compound; symmetry; system; method; remark; result
bilayer of a-Al₂O₃ on top of a-InGa₃Zn₂O₈; -; "Zn atom (bonded to 3 O at 1.82 to 1.99 Å; 2.8 Å from the defect's centre; 0.2 Å into the amorphous InGa3Zn2O8 from the interface) at an O vacancy (charge +2; 0.2 Å into the amorphous InGa3Zn2O8 from the interface) in a stack"; r²SCAN ΔSCF on HSE06 geometries; "atoms' shifts narrowly missed their lab check; one small model of the interface; includes a wider rearrangement of the stack"; zinc 2p binding energy minus its average over the interior of the amorphous InGa₃Zn₂O₈ lacking the defect 1.85 eV
C-type Y₂O₃; -; iron in an interstitial position (Feᵢ), lowest-energy structure on the migration pathway; HSE06; "the supercell may bias an open shell's anisotropy; not checked against measurements"; "lowest principal elastic dipole moment at charge +3 and E_F = E_v (positive sign: defect expands the lattice) 13.5 eV; elastic dipole tensor, middle principal component, q = +3, E_F at VBM, positive if the defect expands the lattice 14.8 eV; P_1 in the +3 charge state for E_F = E_v (elastic dipole principal values ordered P_1 ≥ P_2 ≥ P_3, positive for dilatation of the crystal) 17.6 eV"
cyclo[C(CC)CHCHCHCH]* on Al/Ru-terminated RuAl(110); -; -; optB88-vdW//rev-vdW-DF2; the same calculation in rev-vdW-DF2 missed its lab check; formation energy with CH₄(g) and H₂(g) as reference states 7.53 eV
gaseous Sb(SH)3; -; name: tris(sulfanyl)antimony; binary-encounter-Bethe (BEB) theory on G0W0 levels//ωB97X-D3(BJ); this method missed its lab check; total electron-impact ionization cross section at the peak 17.9 Å²
the gas-phase reaction Sn(C5Me5)2 → Sn(C5Me5) + C5Me5; -; -; a collision-limit estimate on ωB97M(2)//PBE0-D3(BJ); not checked against measurements; "log10 of the upper limit to the high-pressure-limit rate constant (s⁻¹) at 200 °C -8.2; log10 of the upper limit to the high-pressure-limit rate constant (s⁻¹) at 300 °C -3.3; log10 of the upper limit to the high-pressure-limit rate constant (s⁻¹) at 400 °C 0.2"
H–I bond scission in adsorbed HI to give adatoms on fluorine-precovered Ru(0001) (11.8 F atoms/nm²); -; simulation cell of 1.02 nm² in the surface plane; rev-vdW-DF2; "this method missed its lab check on clean surfaces' barriers; any barrier to entering the layer is left out"; transition-state energy relative to the gas-phase reactant 0.02 eV
wurtzite GaN; -; iron–aluminum defect pair (Fe_{Ga}–Al_{Ga}), charge 0, spin 5/2, about C1 symmetry, nucleus: Ga with 4 N at 1.95 Å, 3.2 Å from the atom with the most spin; HSE06; the isotropic part lacks core polarization; "⁶⁹Ga principal hyperfine coupling constant (smallest in magnitude) 5.05 MHz; gallium-69 hyperfine parameter along the principal axis of second-strongest coupling 5.82 MHz; principal value of A(⁶⁹Ga) with the greatest magnitude 8.26 MHz"
initially clean Si(100)-p(2×2) buckled-dimer surface with Cl at a coverage of 10.2 × 10¹⁴ cm⁻²; -; one impact of a neutral 50 eV Ar atom, along the surface normal, aimed 0.1 Å off the outermost atom (Cl), line of flight 0.10 Å from Cl located 1.0 Å above the top and 1.68 Å from Si at the top, substrate at 0 K, depths positive below the host's highest atom, negative above; r²SCAN molecular dynamics; one trajectory, not a mean; "projectile kinetic energy at 0.8 fs 50.01 eV; projectile kinetic energy at 5 fs 49.89 eV; projectile kinetic energy at 9.2 fs 48.63 eV; projectile kinetic energy at 13.6 fs 40.65 eV; projectile kinetic energy at 18.9 fs 12.86 eV; projectile kinetic energy at 20.3 fs 7.27 eV"
ferroelectric orthorhombic HfO₂; -; scandium–nitrogen defect pair (Sc_{Hf}–N_{O}), charge +3, spin 1/2, on the O site with 3 Hf at a mean 2.10 Å, about C1 symmetry, nucleus: Sc with 6 O at 1.96 to 2.27 Å and 1 N at 2.29 Å, part of the defect, 2.29 Å from the atom with the most spin; r²SCAN on HSE06 geometries; "not checked against measurements; the electron may be partly the host's own"; nuclear quadrupole coupling constant of ⁴⁵Sc -32.6 MHz
an extra H atom in amorphous Ru72B28; -; mean over cells, most stable site half filled in equilibrium with ideal H2 gas; r2SCAN; "this method missed its lab check on diffusion barriers; a learned potential made the glass"; "log₁₀ P (gas pressure P in bar) at 25 °C 6.3; log₁₀ P (gas pressure P in bar) at 100 °C 6.3; log₁₀ P (gas pressure P in bar) at 400 °C 6.4"
AlN; P63mc; V on Al's site at the threading mixed (a+c) dislocation, Burgers vector 1/3⟨11-23⟩, line along [0001], glide plane (1-100), lowest core structure found, one defect per 10.0 Å of line; r2SCAN; "this method missed its lab check in Si; may not be converged with the cell's size"; "defect–dislocation interaction energy at defect charge q = 0, with attraction counted as positive 1.13 eV; defect–dislocation interaction energy at defect charge q = +2, with attraction counted as positive 1.93 eV; defect–dislocation interaction energy at defect charge q = +1, with attraction counted as positive 1.35 eV; defect–dislocation interaction energy at defect charge q = -1, with attraction counted as positive 2.31 eV"
antipolar orthorhombic (Pbca) Hf0.5Zr0.5O2 with La on 6.25% of the cation sites and Ta on 6.25% of the cation sites; -; clamped to the polar phase's (001) plane at +2% biaxial strain, in its own lowest orientation, one quasi-random Hf14Zr14La2Ta2O64 cell; LDA; not checked against measurements; energy difference from the polar Pca2_1 film, E − E_film(Pca2_1) -20.2 meV per formula unit